Computed values

r²SCAN run on amorphous InGaZnO4, O atom (bonded to 2 In and 1 Ga; to 2 In and 2 Ga without the defect; 3.28 Å from the defect) at an O vacancy holding one H (charge +1; as H on metal; the missing O was bonded to 1 Ga and 3 Zn; nearest metals Zn at 1.8 Å, Zn at 1.9 Å, Zn at 2.6 Å, Ga at 3.0 Å and In at 3.4 Å) (remark: not checked against measurements; a learned potential made the glass; without the cell's charged background, about 0.2 eV higher per unit of positive charge; with the core hole its sign may differ) finished: initial-state O 1s binding-energy shift (relative to its element's mean in the defect-free film) = -0.14 eV, initial-state O 1s binding-energy shift (relative to the same atom without the defect) = -0.05 eV